hafnium titanate (HfTiO4) in P4/nmm; DFT-r2SCAN (remark: doubtful); harmonic mean of the directional hole effective masses 0.655 m_e
MgSe3TeZn3 in Cm; DFT-PBEsol; harmonic mean of the directional hole effective masses 0.302 m_e